[DD-PBE0 on HSE06 geometries] 4H-silicon carbide, (Sc(Si)–Al(Si)) defect complex, 4H polytype, charge -1, spin 1/2, on the hexagonal site of Si and the quasi-cubic site of Si, about Cs symmetry, nucleus: Al with 4 C at 1.95 to 1.99 Å, part of the defect, 1.99 Å from the atom with the most spin: ²⁷Al nuclear quadrupole coupling constant (NQCC) = 5.99 MHz, ∫(ρ↑ − ρ↓) dV over the atom's Voronoi cell = 0.008 electrons
[hybrid DFT (HSE06)] aluminum nitride, (V(N)–Li(Al)) defect complex, charge 0, spin 1/2, about Cs symmetry, nucleus: Al with 4 N at 1.86 to 1.91 Å, 3.0 Å from the atom with the most spin, mean of 2 alike: ²⁷Al nuclear quadrupole coupling constant (NQCC) = -3.31 MHz, quadrupole asymmetry parameter = 0.82, ∫(ρ↑ − ρ↓) dV over the atom's Voronoi cell = 0.004 electrons, l = 0 projected spin population in the atom's PAW sphere = 0.001 electrons, PAW-sphere p spin population of the atom = 0.002 electrons, d-projected spin magnetization within the atom's PAW sphere = 0.001 electrons
[PBEsol on HSE06 geometries] α-aluminium oxide (space group R-3c, rhombohedral), Na(Al), charge +1, spin 3/2, about C3 symmetry, nucleus: Al with 6 O at 1.78 to 2.03 Å, 1.96 Å from the atom with the most spin, mean of 3 alike (remark: the ground state is unsure): ²⁷Al nuclear quadrupole coupling constant (NQCC) = 4.62 MHz, ∫(ρ↑ − ρ↓) dV over the atom's Voronoi cell = -0.004 electrons
[hybrid DFT (HSE06)] HZO (space group Pc, monoclinic), (F(O)–Al(Hf)) defect complex, polar orthorhombic phase, Hf and Zr in alternate (001) planes, charge -1, spin 1/2, on the O site with 2 Hf and 1 Zr at a mean 2.11 Å, about C1 symmetry, nucleus: Al with 5 O at 1.89 to 2.00 Å and 1 F at 1.93 Å, part of the defect, 4.05 Å from the atom with the most spin: ²⁷Al nuclear quadrupole coupling constant (NQCC) = 4.56 MHz, quadrupole asymmetry parameter = 0.50, ∫(ρ↑ − ρ↓) dV over the atom's Voronoi cell = 0.000 electrons